First-principles data

compound & space group & system & method & result \\
\hline
ZrY2O5 & C2/c, #15 & - & r2SCAN, harmonic & lowest zone-centre optical mode frequency calculated with r2SCAN (negative if imaginary) 54 cm-1; frequency of the top phonon branch at Γ at the r2SCAN level, ignoring LO-TO splitting 736 cm-1; r2SCAN frequency of the softest cell-doubling mode (imaginary shown as negative) -88 cm-1; most negative vibrational frequency with the r2SCAN meta-GGA (0 if all frequencies are real) -88 cm-1; highest lattice vibrational frequency from the r2SCAN meta-GGA 741 cm-1 \\
MnAu4 & I4/m & (110) surface & r²SCAN & surface energy 1.2 J m⁻² \\
Ru2Sc3Li & P4/mmm, #123 & - & r²SCAN & ρ_calc 5.07 g/cc; energy relative to competing phases 18 meV per atom; cohesive energy of the solid 4.83 eV atom⁻¹; D(EF) 0.48 per eV per atom \\
TiTe3 & P21/m, #11 & - & rev-vdW-DF2 & net magnetic moment μ 0.0 μB per atom \\
Ga4SnSb2Te & I-42m & - & the study of doping limits (r2SCAN+rVV10, against HSE06's band edges) & EC − EF at the n-type doping limit 0.50 eV; p-type Fermi-level pinning energy above the valence-band maximum 0.08 eV \\
WNb8Lu7C16 & P-1, #2 & - & r²SCAN & formation enthalpy -0.6 eV atom⁻¹ \\
NiGa31Sb24As8 & Cm & - & r2SCAN+rVV10 & bulk modulus K 60 GPa \\
PbPd2BaAs & I4/mmm, #139 & - & r²SCAN & net magnetic moment μ 0.0 μB per atom \\